First-principles data

| formula | case | theory | remark | result |
|---|---|---|---|---|
| (101) surface of α-cristobalite SiO2 with 4.9 Q³ silanols/nm² | band of the skeletal bend at C bonded to O and Ru (mixed with the skeletal bend at Ru bonded to seven C and O; antisymmetric Ru-C stretch of C bonded to O and Ru; the 2nd highest in wavenumber of 3 such; one mode per cell) at the reacting site after the step O-H* + RuCpEt(CO)2 → O-Ru(C5H5)(CO)2* + C2H6, 1.6 nm² cell | rev-vdW-DF2 | not checked against measurements; the product may have lower forms | surface-normal component of the infrared intensity per cell 0.4 km/mol |
| a-InGaZnO4 terminated by OH at an areal density of 6.9 nm⁻² | band of the O-H stretch of OH bonded to Ga (one mode per cell) at the reacting site after the step O-AlCl2* + H2O → O-AlCl(OH)* + HCl (earlier: AlCl3 monomer binds at O-H and loses Cl as HCl), 1.2 nm² cell | PBEsol | not checked against measurements; one small patch, and a learned potential made the glass; the product may have lower forms; rough, from few k-points | sum of the two in-plane components of the infrared intensity per cell 7.7 km/mol |
| hydroxylated (-111) surface of monoclinic HfO2 with 2.3 terminal OH/nm² and 2.3 bridging OH/nm² | band of the bend of OH bonded to Hf (one mode per cell) at the reacting site before the step O-H* + O-MoO2Cl* → (O)2MoO2* + HCl (earlier: MoO2Cl2 binds at O-H and loses Cl as HCl), 1.3 nm² cell | PBEsol | not checked against measurements; other bonds also changed, which the equation doesn't show | surface-normal component of the infrared intensity per cell 15 km/mol |
| TiN(111), with a full layer of O in the places of the next N, and H on one O in three | band of the symmetric Si-C stretch of CH3 bonded to Si (one mode per cell) at the reacting site after the step O-H* + SiMe3(NMe2) → O-SiMe3* + HNMe2, 0.9 nm² cell | rev-vdW-DF2 | not checked against measurements; an idealized termination; the product may have lower forms | surface-normal component of the infrared intensity per cell 2.9 km/mol |
| Si(100)-(2×1), with one OH and one H on each dimer, and every OH on the same side of the row | band of the Si-H stretch of SiH bonded to three Si (2 modes per cell) at the reacting site after the step O-H* + O-MoO2Cl* → (O)2MoO2* + HCl (earlier: MoO2Cl2 binds at O-H and loses Cl as HCl), 1.2 nm² cell | r2SCAN+rVV10 | not checked against measurements; the product may have lower forms | surface-normal component of the infrared intensity per cell 23 km/mol |
| (0001)-oriented β-Si3N4 with 6.0 NH2 and 6.0 NH surface species per nm² | band of the antisymmetric N-H stretch of NH2 bonded to Hf (2 modes per cell) at the reacting site after the step N-Hf(NH2)(NEtMe)2* + NH3 → N-Hf(NH2)2(NEtMe)* + HNEtMe (earlier: Hf(NEtMe)4 binds at N-H and loses NEtMe as HNEtMe, then NH3 replaces the grafted group's NEtMe with NH2, releasing HNEtMe), 1.5 nm² cell | PBEsol | not checked against measurements; the product may have lower forms; rough, from few k-points | sum of the two in-plane components of the infrared intensity per cell 5.1 km/mol |
| bare (110)-oriented Mo | band of the bend of SiH bonded to three Mo (the higher in wavenumber of 2 such; 2 modes per cell) at the reacting site after the step Si2H6 → SiH3* + SiH3*, 1.1 nm² cell | r2SCAN+rVV10 | not checked against measurements; the product may have lower forms | surface-normal component of the infrared intensity per cell 0.0 km/mol |
| bare (0001)-oriented Ru | band of the N-C stretch of CH2 bonded to N and Ru (mixed with the N-C stretch of CH3 bonded to N; one mode per cell) at the reacting site after the step NMe2* → MeN=CH2* + H* (earlier: NMe2 is adsorbed alone), 1.0 nm² cell | r2SCAN+rVV10 | not checked against measurements; the product may have lower forms | surface-normal component of the infrared intensity per cell 1.4 km/mol |
| H–Ge(100)(2×1) with one Ge–H bond per dimer atom | band of the Ge-Si stretch of Si bonded to three C and Ge (one mode per cell) at the reacting site after the step Ge-H* + SiMe3(NMe2) → Ge-SiMe3* + HNMe2, 1.3 nm² cell | PBEsol | not checked against measurements; the product may have lower forms | surface-normal component of the infrared intensity per cell 2.3 km/mol |
| hydroxylated α-Al2O3(0001), with 15.3 bridging OH per nm² | band of the symmetric C-H stretch of CH3 bonded to C (one mode per cell) at the reacting site after the step O-SiMe3* + ZnEt2 → O-ZnEt* + SiMe3Et (earlier: SiMe3(NMe2) binds at O-H and loses NMe2 as HNMe2), 1.4 nm² cell | rev-vdW-DF2 | not checked against measurements; the product may have lower forms | surface-normal component of the infrared intensity per cell 1.8 km/mol |
| bare (111)-oriented Ir | band of the bend of IrH bonded to 9 Ir (the higher in wavenumber of 2 such; one mode per cell) at the reacting site after the step Pt(MeCp)Me3 → C9H15Pt* + H* (Pt(MeCp)Me3 dissociates at a C-H bond of the ring's methyl), 1.0 nm² cell | rev-vdW-DF2 | not checked against measurements; the product may have lower forms | surface-normal component of the infrared intensity per cell 0.0 km/mol |